Simulation summary

Within PBE0-D3(BJ)//ωB97X-D3(BJ), the gas-phase dissociative electron attachment e⁻ + Mo(EtCp)2 → Mo(EtCp) + EtCp⁻ (remark: not checked against measurements) is found to have a reaction threshold energy from thermochemistry at 0 K of 3.78 eV.

Within r2SCAN with semicore states, a Zn atom (bonded to 4 O at 1.89 to 2.04 Å) (the higher in coupling of 2 such) in amorphous In-Ga-Zn oxide (In:Ga:Zn = 2:1:1) (defect-free, quenched sample 7) (remark: such values missed their lab check; a learned potential made the glass; the sign means little, as η is near 1) is found to have a ⁶⁷Zn quadrupolar coupling constant C_Q of -15.9 MHz.